## monoclinic Ag4CGeS6 (Cm)
HSE06 results
calculated Eg (direct): 1.437 eV

## α-GeSe (Pnma), 2D sheet, thickness 1 layer
PBE results
remark: doubtful
directionally averaged hole effective mass (harmonic mean): 0.190 mₑ